compound  space group  functional  result
InAlB<sub>2</sub>P<sub>4</sub>  Pmm2, orthorhombic  PET-OMat-S (machine-learned potential)  lowest optical phonon at the zone centre (negative if imaginary) 87.31 cm⁻¹; mean lattice thermal conductivity at 300 K 25.26 W/(m K); mean lattice thermal conductivity at 300 K with a single isotope of each element 25.61 W/(m K)
Ti<sub>2</sub>IrRh  Fm-3m, cubic  rMS-RPBEl  formation energy -0.81 eV per atom